Calculated properties

- zirconium titanium sulfide (ZrTiS₄) (space group P3̄m1), -1.5% (0001) biaxial strain: r2SCAN+D3(BJ) ε_⊥ (normal to the (0001) plane) 0.627 %
- intermetallic Zr₂AuZn (space group P4/mmm): SevenNet-0 (machine-learned potential) (remark: without LO-TO splitting) ω_max(Γ) 162 cm-1